trigonal CoNi2Ga6 in P-3m1, No. 164, neutral Co_Ni, 36-site supercell / HSEsol / density of states N(E) averaged over approximately EF ± 0.4 eV 0.365 states/eV per atom
rhombohedral Ag3SnSe3 in R-3, No. 148, neutral Se_Sn, 28-site supercell / HSE / density of states N(E) averaged over approximately EF ± 0.4 eV 0.168 states/eV per atom
orthorhombic Nb6MoMn in Cmmm, No. 65 / AM05 / density of states N(E) averaged over approximately EF ± 0.4 eV 0.924 states/eV per atom
trigonal Hf5Si3 in P-31m, No. 162, Mo_Hf (8-fold site), 1-in-30 replacement / r2SCAN+SOC / density of states N(E) averaged over approximately EF ± 0.4 eV 0.460 states/eV per atom
PuGa3 in P63/mmc, Al substituting for Ga, 1 in 18 / HSE (remark: not the ground state) / density of states N(E) averaged over approximately EF ± 0.4 eV 0.296 states/eV per atom / spin polarisation near the Fermi level 1.45 % / total spin moment ms of the cell 30.03 Bohr magnetons / maximum local spin moment 4.753 Bohr magnetons
Co2NiCu3 in P3m1 / r²SCAN / density of states N(E) averaged over approximately EF ± 0.4 eV 0.691 states/eV per atom / spin polarisation near the Fermi level -54.92 % / maximum local spin moment 1.971 Bohr magnetons
AgZnIn in P3m1, neutral In vacancy, 27-atom cell / DFT-LDA (remark: doubtful) / density of states N(E) averaged over approximately EF ± 0.4 eV 0.334 states/eV per atom
cubic AgIn2 in Fm-3m, No. 225, neutral O_i, 24-site supercell / r²SCAN / density of states N(E) averaged over approximately EF ± 0.4 eV 0.330 states/eV per atom
tetragonal Ti6RuCu5 in P4mm, No. 99 / r²SCAN / density of states N(E) averaged over approximately EF ± 0.4 eV 0.675 states/eV per atom
Hf2Ti2Mn3Ir in Pmmm / GGA-PBEsol / density of states N(E) averaged over approximately EF ± 0.4 eV 0.911 states/eV per atom / spin polarisation near the Fermi level -32.76 % / arithmetic mean of the Voigt and Reuss shear moduli 83.40 GPa / E_VRH 218.7 GPa / Γ-point frequency of the computational cell's topmost phonon branch 277.8 cm⁻¹ / maximum local spin moment 0.586 Bohr magnetons
orthorhombic Hf3GaC in Cmcm, No. 63 / GGA-PBEsol / density of states N(E) averaged over approximately EF ± 0.4 eV 0.566 states/eV per atom
rhombohedral Eu2PI in R-3m, No. 166 / GGA-PBEsol (remark: doubtful: the average over energy may be far from the value at the Fermi level itself, and can even change the other way) / density of states N(E) averaged over approximately EF ± 0.4 eV 3.416 states/eV per atom